Calculated properties

PBEsol on HSE06 geometries run on bixbyite indium sesquioxide, C dopant on an O site, charge +3, spin 1/2, about C1 symmetry, nucleus: O with 4 In at 2.16 to 2.24 Å, 3.35 Å from the atom with the most spin (remark: this charge is never the stable one) finished: isotropic part of the ¹⁷O hyperfine tensor = -44.4 MHz, ¹⁷O dipolar hyperfine coupling T (A∥ = a_iso + 2T) = -5.70 MHz, quadrupolar coupling constant χ of oxygen-17 = 1.49 MHz, site spin magnetisation (Voronoi-cell integration) = 0.049 electrons
r²SCAN on r²SCAN+rVV10 geometries run on porous organosilica glass (SiCOH) with Me/Si = 2/3 (simulation cell: Si₂₇C₁₈O₄₅H₅₄), reaction Si-CH3 + HBr → Si-Br + CH4 of one molecule with one Si-CH3 bond, for one 1.84 Å Si–C bond selected for low transition-state energy, attacked Si coordinated by 3 O and 1 C, leaving C by 3 H and 1 Si, at 111°, 111° and 111° to the breaking bond (remark: barely checked against measurements; the glass is a bond-switching model; probably about 0.2 eV too low, to judge by coupled cluster on molecules) finished: ΔE‡ (relative to the separated gas molecule and glass) = 1.49 eV, transition-state energy above the molecule's lowest state beside the bond = 1.71 eV
DFT-r2SCAN run on tetragonal Ru₂Al₃ (I4/mmm), freestanding 2.86-nm-thick (001)-oriented thin film, [110] transport at 300 K, 20 atomic layers, two Al-terminated surfaces with an as-cut outer Al–Ru interlayer distance of 1.26 Å (remark: not checked against measurements) finished: ballistic conductance per unit width G/W = 18.2 G₀/nm, area-normalized ballistic conductance = 0.494 ×10¹⁵ S/m², bulk-normalized ballistic conductance per area = 0.962, conductivity relative to bulk at the same constant relaxation time = 1.01
LC-ωPBE-D3(BJ)/SMD//B3LYP-D4 run on aqueous-phase oxidation of SiH(SiH₃)₂-SiH₃ (a model cluster for silicon) by HO₂⁻ at the Si-Si bond, reactants plus 4 explicit H2O, etchant conc. 1 M, multistep oxidative route (remark: this method missed its lab check) finished: reactant-complex free energy at 25 °C, referenced to the free reactants = 32.4 kJ mol⁻¹, ΔG of TS1 for Si-O bond formation at 25 °C with respect to the separate reactants = 39.4 kJ mol⁻¹, free energy ΔG_int at 25 °C of the reaction intermediate prior to bond scission relative to the free reactants = 28.1 kJ mol⁻¹, ΔG(TS2) vs. separated reactants (Si–O formation, Si–Si and O–O scission, H transfer, 25 °C) = 80.7 kJ mol⁻¹, product-complex free energy at 25 °C, referenced to the free reactants = -468.8 kJ mol⁻¹